Calculated properties

SrAl2SiO3N2 in P212121
functional: DFT-r2SCAN
r2SCAN high-frequency relative permittivity: 3.38

Bi2Ga4O9 in P21212
functional: DFT-r2SCAN
r2SCAN high-frequency relative permittivity: 4.31

cesium magnesium telluride Cs₆MgTe₄ in #186
functional: DFT-r2SCAN
r2SCAN high-frequency relative permittivity: 3.83

erbium protactinium oxide ErPaO₄ in #123
functional: DFT-r2SCAN
r2SCAN high-frequency relative permittivity: 4.99

hexagonal lanthanum sesquioxide in #164
functional: DFT-r2SCAN
r2SCAN high-frequency relative permittivity: 4.45
lab value: electronic permittivity 4 (refractive index squared)

magnesium zinc sulfide Mg₂ZnS₃ in #9
functional: DFT-r2SCAN
r2SCAN high-frequency relative permittivity: 4.25

Ba₃TaAs₃O in #62
functional: DFT-r2SCAN
r2SCAN high-frequency relative permittivity: 6.73

strontium lanthanum copper sulfide SrLaCuS₃ in #63
functional: DFT-r2SCAN
r2SCAN high-frequency relative permittivity: 5.90

tungsten molybdenum selenide W₃MoSe₈ in #187
functional: DFT-r2SCAN
r2SCAN high-frequency relative permittivity: 12.00

SrSiF6 in R-3m
functional: DFT-r2SCAN
r2SCAN high-frequency relative permittivity: 2.12

defect chalcopyrite CdAl2Te4 in I-4
functional: DFT-r2SCAN
r2SCAN high-frequency relative permittivity: 7.16

LiGa₃As₂Te₂ in #115
functional: DFT-r2SCAN
r2SCAN high-frequency relative permittivity: 8.75

InSbS2 in P21/m
functional: DFT-r2SCAN
r2SCAN high-frequency relative permittivity: 8.92

LaSnSe3 in P21/c
functional: DFT-r2SCAN
r2SCAN high-frequency relative permittivity: 8.42

calcium dioxide in #15
functional: DFT-r2SCAN
r2SCAN high-frequency relative permittivity: 3.20

orthorhombic neodymium borate
functional: DFT-r2SCAN
r2SCAN high-frequency relative permittivity: 3.56

YZnAsO in #129
functional: DFT-r2SCAN
r2SCAN high-frequency relative permittivity: 8.85

Ga₂TeS₂ in #9
functional: DFT-r2SCAN
r2SCAN high-frequency relative permittivity: 7.32

KBaAsO₄ in #62
functional: DFT-r2SCAN
r2SCAN high-frequency relative permittivity: 2.89

NaGe₃P₃ in #26
functional: DFT-r2SCAN
r2SCAN high-frequency relative permittivity: 8.45

magnesium mercury cadmium sulfide Mg₂HgCdS₄ in #82
functional: DFT-r2SCAN
r2SCAN high-frequency relative permittivity: 4.97

aluminum molybdenum oxide Al₂MoO₆ in #136
functional: DFT-r2SCAN
r2SCAN high-frequency relative permittivity: 5.24

Tl₂TeS₄ in #12
functional: DFT-r2SCAN
r2SCAN high-frequency relative permittivity: 10.10

Zn4TeS3 in P-43m
functional: DFT-r2SCAN
r2SCAN high-frequency relative permittivity: 6.08

sodium gallium telluride NaGaTe₂ in #140
functional: DFT-r2SCAN
r2SCAN high-frequency relative permittivity: 8.35

KCdAs in P4/nmm
functional: DFT-r2SCAN
r2SCAN high-frequency relative permittivity: 8.46

zircon-type lutetium(III) phosphate
functional: DFT-r2SCAN
r2SCAN high-frequency relative permittivity: 3.17

GaGeO₃ in #162
functional: DFT-r2SCAN
r2SCAN high-frequency relative permittivity: 3.73

Sr₆YRh(BO₃)₆ in #148
functional: DFT-r2SCAN
r2SCAN high-frequency relative permittivity: 3.32

bismuth tin telluride Bi₂Sn₂Te₅ in #164
functional: DFT-r2SCAN
r2SCAN high-frequency relative permittivity: 33.20

disilver carbonate in #11
functional: DFT-r2SCAN
r2SCAN high-frequency relative permittivity: 4.32

Sr₂GaO₃Br in #129
functional: DFT-r2SCAN
r2SCAN high-frequency relative permittivity: 3.60